First-principles data

compound & symmetry & case & functional & remark & result \\
\hline
intermetallic MoRu & P6̄m2 & under biaxial strain of -1.2% in the (0001) plane & DFT-PBE & - & average DOS within approximately ±0.2 eV of the Fermi level 0.873 states/eV per atom; mean magnitude of the group velocity on the Fermi surface 5.276 10⁵ m/s; strain energy 7.543 meV per atom; average of the two in-plane principal stresses (tension taken as positive) -7.324 GPa \\
intermetallic SrTl & Pm3̄m & under biaxial strain of -1.2% in the (001) plane & DFT (r2SCAN) & - & average DOS within approximately ±0.2 eV of the Fermi level 0.512 states/eV per atom; mean magnitude of the group velocity on the Fermi surface 8.752 10⁵ m/s; strain energy 1.940 meV per atom; average of the two in-plane principal stresses (tension taken as positive) -0.659 GPa \\
ordered Ta₀.₅Nb₀.₅W & Pmmm & - & DFT-PBEsol & - & average DOS within approximately ±0.2 eV of the Fermi level 0.715 states/eV per atom; mean magnitude of the group velocity on the Fermi surface 6.445 10⁵ m/s; GH 82.05 GPa; Young's modulus (Voigt–Reuss–Hill average) 223.0 GPa; ν_VRH 0.359; longitudinal sound speed in the polycrystalline material 4.803 km s⁻¹ \\
GeSi₂C₂Sn & P3m1 & under biaxial strain of +2.4% in the (0001) plane & DFT-PBEsol & - & average DOS within approximately ±0.2 eV of the Fermi level 0.120 states/eV per atom; strain energy 13.21 meV per atom; average of the two in-plane principal stresses (tension taken as positive) 5.596 GPa \\
titanium aluminide & P6̄m2 & external pressure of 12 GPa & RPBE & - & average DOS within approximately ±0.2 eV of the Fermi level 1.185 states/eV per atom; mean magnitude of the group velocity on the Fermi surface 3.049 10⁵ m/s \\
WTiSe₂Te₂ & P3m1 & - & DFT-PBE & - & average DOS within approximately ±0.2 eV of the Fermi level 0.416 states/eV per atom \\
ordered Ta₀.₇₅Nb₀.₂₅C & Cmmm & under uniaxial strain of +3% in the [001] direction, other dimensions fixed & DFT-PBE & - & average DOS within approximately ±0.2 eV of the Fermi level 0.338 states/eV per atom; uniaxial stress (tension positive) 16.07 GPa \\
WHfCSi & R3m & - & DFT (r2SCAN) & doubtful & average DOS within approximately ±0.2 eV of the Fermi level 0.239 states/eV per atom \\
ZrTiSiGe & Pm & external pressure of 9 GPa & DFT-PBE & - & average DOS within approximately ±0.2 eV of the Fermi level 0.252 states/eV per atom \\
vanadium manganese boride (VMnB₄) & Pmmm & under biaxial strain of -1.2% in the (100) plane & DFT-PBE & - & average DOS within approximately ±0.2 eV of the Fermi level 0.397 states/eV per atom; electron spin polarization in an energy window around EF 5.59 %; largest atomic spin magnetic moment 1.609 Bohr magnetons; strain energy 4.551 meV per atom; average of the two in-plane principal stresses (tension taken as positive) -7.720 GPa \\
vanadium tungsten oxide (VWO₅) & I4mm & - & DFT (r2SCAN) & - & average DOS within approximately ±0.2 eV of the Fermi level 0.319 states/eV per atom \\
vanadium tin sulfide (VSnS₄) & Cmmm & external pressure of 3 GPa & DFT-PBE & - & average DOS within approximately ±0.2 eV of the Fermi level 0.325 states/eV per atom; electron spin polarization in an energy window around EF 64.05 %; largest atomic spin magnetic moment 1.464 Bohr magnetons \\